Calculated properties

## Cs₃Ir₄P₄ (I4/mmm), (001) surface plane
r2SCAN+rVV10 results
surface energy: 0.2 J/m²

## Mg₄Zn₇O₁₁ (Cc), (100) surface plane
DFT (r2SCAN) results
surface energy: 1.5 J/m²

## Mn5Pt6Sb5 (I-4), (121) surface
DFT (r2SCAN) results
surface energy: 1.0 J/m²

## Be₂TiO₄ (R3̄), (31̄2̄1) surface plane
DFT (r2SCAN) results
surface energy: 1.2 J/m²

## Li₁₆Zn₈Al₁₆Se₃₉ (P1), (010) surface plane
r2SCAN+rVV10 results
remark: perhaps lowered by a distortion
surface energy: 0.7 J/m²

## CuIrO₂ (P6₃/mmc), (101̄2) surface plane
r2SCAN+U results
surface energy: 1.2 J/m²

## La2B4O9 (P-1), (10-1) surface
DFT (r2SCAN) results
surface energy: 0.8 J/m²

## ScTa₃C₃ (Cmcm), (110) surface plane
DFT-PBEsol results
surface energy: 2.6 J/m²

## Cs6MgGe8 (Pa-3), (221) surface
DFT (r2SCAN) results
remark: may be polar
surface energy: 0.2 J/m²

## Al₃W₈N₁₆ (R3̄m), (0001) surface plane
DFT (r2SCAN) results
surface energy: 1.0 J/m²

## Cs₂SnTe₃ (P1̄), (101) surface plane
DFT (r2SCAN) results
remark: perhaps lowered by a distortion
surface energy: 0.1 J/m²

## Fe₆Al₂C (Fm3̄m), (311) surface plane
DFT (r2SCAN) results
surface energy: 2.1 J/m²

## Ag₂BiIClF₃ (P1̄), (010) surface plane
DFT (r2SCAN) results
remark: perhaps lowered by a distortion
surface energy: 0.2 J/m²

## CaIr₂SiAs (P4/nmm), (201) surface plane
DFT (r2SCAN) results
surface energy: 1.2 J/m²

## CuI (Pnma), (001) surface
r2SCAN+rVV10 results
surface energy: 0.2 J/m²

## VO₂(OH) (P2₁/c), (001) surface plane
r2SCAN+U+rVV10 results
surface energy: 0.3 J/m²